Simulation summary

crystal & space group & case & method & remark & result \\
\hline
amorphous InZnO_x (In/Zn = 2/1) & - & Zn atom (bonded to 4 O; 3.76 Å from the defect) at interstitial H (charge -1; as H on metal; nearest metals In at 1.8 Å, In at 1.9 Å, Zn at 2.9 Å, In at 3.0 Å and In at 3.2 Å) & r²SCAN & such values missed their lab check; a learned potential made the glass; usually not the lowest form at this charge & ⁶⁷Zn quadrupole coupling constant (C_Q) 18.8 MHz; EFG asymmetry parameter η 0.32 \\
monoclinic zirconia & - & H interstitial (H_{i}), charge state +1 & PBEsol (partly with r2SCAN force constants) + T-matrix & not checked against measurements; the defect's scattering is probably a little low; a charged defect's resonance can depend on the cell's size; the host's anharmonic force constants fit less well than usual & frequency of the lowest phonon-scattering resonance, sharp or broad, determined from scattering phase shifts 9.6 THz \\
a-InGaZnO4 model prepared by cooling at 3 K/ps & - & O atom (neighbours Zn at 2.02 Å (which has 4 O), In at 2.07 Å (6 O), Zn at 2.10 Å (5 O), In at 2.12 Å (5 O)), melt-quench model no. 6, without defects, 1 eV smearing, energy calibration from the experimental ZnO peak position & r2SCAN with a full core hole & such values missed their lab check; a learned potential made the glass & X-ray absorption onset E_onset at the O K edge (0.25 Mb criterion) 531.49 eV; absorption-weighted mean photon energy ⟨E⟩ at the O K edge from 528 to 548 eV 538.94 eV; energy of the 1st of 5 peaks in the oxygen K-edge X-ray absorption spectrum 532.8 eV; energy of the 2nd of 5 peaks in the O K-edge XANES 534.0 eV; energy of the 3rd of 5 absorption maxima at the oxygen K edge 536.3 eV; E_peak (O K-edge XAS, peak 4 of 5) 540.8 eV \\
w-aluminum nitride & - & defect pair of a S-for-N substitution and a Be-for-Al substitution (S_{N}–Be_{Al}), charge +1, spin 1/2, about Cs symmetry, nucleus: Al with 4 N at 1.89 to 1.90 Å, 1.9 Å from the atom with the most spin & DD-PBE0 on HSE06 geometries & - & aluminum-27 nuclear quadrupole coupling eQV_zz/h 3.35 MHz; Voronoi spin population of the atom -0.004 electrons \\
reactant complex of the gas-phase protolysis Sc(Me-amd)3 + H2O2 → Sc(Me-amd)2(OOH) + HMe-amd & - & singlet; HMe-amd: N,N'-dimethylacetamidine, Me-amd: N,N'-dimethylacetamidinate & ωB97X-D3(BJ) & - & Sc–N separation for the bond that undergoes scission in the reaction 2.20 Å; MBO(Sc–N) for the bond broken during the reaction 0.89; H–O separation for the bond that undergoes scission in the reaction 1.01 Å; MBO(H–O) for the bond broken during the reaction 0.89; r_Sc–O (bond formed during the reaction) 2.35 Å; Sc–O Mayer BO (bond made in the reaction) 0.41 \\
metathesis reaction Mo(CH3)F5 + Al(CH3)3 → Mo(CH3)2F4 + Al(CH3)2F in the gas phase & - & - & ωB97X-D3(BJ) & - & ΔSr(T = 298 K, P = 1 bar) 7.1 J/(mol K); ΔZPE_rxn 2.6 kJ/mol \\
Al2O3 on Al0.25Ga0.75N(0001) & - & Ga atom (bonded to 1 O at 1.91 Å and 3 N at 1.93 to 1.97 Å; 3.5 Å from the defect's centre; 0.9 Å into the Al0.25Ga0.75N from the interface at the Ga face (0001) of Al0.25Ga0.75N) at interstitial H (charge +1; 0.7 Å into the amorphous Al2O3 from the interface at the Ga face (0001) of Al0.25Ga0.75N) in a stack & HSE06 ΔSCF & atoms' shifts narrowly missed their lab check; one small model of the interface; the glass has partly ordered; a bond of the stack has broken & shift in the gallium 2p core-electron binding energy from its mean inside the pristine Al0.25Ga0.75N 0.84 eV \\
cristobalite-like GeSe2 & I-42d & Ba on Ge's site & G0W0 from r2SCAN + r2SCAN+rVV10 relaxation energies & a charge may not be stable; not converged with the cell's size; not checked against measurements & (+/0) CTL above the VBM 0.79 eV \\
CH3OH on Cl-precovered Mo(110) (5.3 Cl/nm²) & - & slab area 1.12 × 10⁻¹⁴ cm² per cell & rev-vdW-DF2 & this method missed its lab check on clean surfaces & adsorption energy ΔE_ads (exothermic negative) -0.67 eV; change in adsorption energy relative to the clean surface (positive = weaker binding) 0.17 eV \\
amorphous phase of In-Ga-Zn-O with 3:2:1 cation stoichiometry & - & In atom (bonded to 5 O; 3.64 Å from the defect) at interstitial H (charge -1; as H on metal; nearest metals In at 1.8 Å, Ga at 2.5 Å, Zn at 2.7 Å, In at 3.0 Å and Ga at 3.1 Å) & r²SCAN & not checked against measurements; a learned potential made the glass; usually not the lowest form at this charge; without the cell's charged background, about 0.2 eV higher per unit of positive charge; with the core hole its sign may differ & In 1s binding energy shift in the initial-state approximation, relative to the In mean in the pristine film 0.40 eV; In 1s BE shift (initial state only, same atom, defective minus pristine) -0.12 eV \\
gas-phase e⁻ + WOCl4(C5H5N) → WOCl3(C5H5N) + Cl⁺ + 2 e⁻ & - & py: pyridine & B2GP-PLYP-D3(BJ)//ωB97X-D3(BJ) & not checked against measurements & thermochemical reaction threshold ΔE(0 K) 15.47 eV \\
TaC (tantalum carbide) & Fm-3m & Cd diffusion via vacancies, substitutional on the C site, paired with V_C & RPBE on r2SCAN geometries & not checked against measurements; activation energies built on it missed their lab check & 3D migration barrier 2.91 eV; highest saddle-point energy for solute jumps, relative to the most stable solute–vacancy pair 2.83 eV \\
a-Al2O3/a-InGa3Zn2O8 stack & - & In atom (bonded to 6 O at 2.07 to 2.43 Å; bonded to the added O; 5.6 Å into the amorphous InGa3Zn2O8 from the other interface) at interstitial O (charge 0; 6.4 Å into the amorphous InGa3Zn2O8 from the interface) in a stack & HSE06 ΔSCF & atoms' shifts narrowly missed their lab check; one small model of the interface; includes a wider rearrangement of the stack; atoms move off their sites & In 3d binding energy shift relative to the average inside the defect-free amorphous InGa3Zn2O8 0.23 eV \\
alpha-quartz silica & - & defect pair of a vacant Si site and a P-for-Si substitution (Vac_{Si}–P_{Si}), spin state with total moment 0 μB for defect charge -1 and 1 μB for defect charge -2 & HSE06 & a lower electronic state was found; one charge is never the lowest (negative U); one vibration describes it poorly; such values missed their lab check & dimensionless Huang–Rhys coupling constant S for the defect relaxing in charge state -1 from its charge -2 geometry 88; effective phonon energy at charge -1, -1/-2 configuration coordinate 36 meV; effective phonon energy at charge -2, -1/-2 configuration coordinate 19 meV; emission FWHM at 0 K for hole capture in charge state -2 0.54 eV \\
Li on Ti's site in amorphous Ti42Si8N50 & - & mean over sites & RPBE on r2SCAN geometries & not checked against measurements; a learned potential made the glass & energy of substitution with Li and Ti chemical potentials taken from the bulk elements 0.80 eV \\
ZrN (zirconium nitride) & Fm-3m & (110) slab, outermost Zr atom of a 16.2 Å thick slab, relaxed 1×1 surface cell, cleaved between atomic planes spaced 1.62 Å apart, both surfaces Zr/N-terminated & r²SCAN & r2SCAN probably overstates the clean faces' magnetism & outward relaxation relative to the bulk-terminated position -0.06 Å; in-plane shift Δr∥ from the bulk lattice site 0.00 Å; Bader effective charge Q 1.60 e; minimum Zr-N distance 2.214 Å; local magnetic moment 0.24 Bohr magnetons \\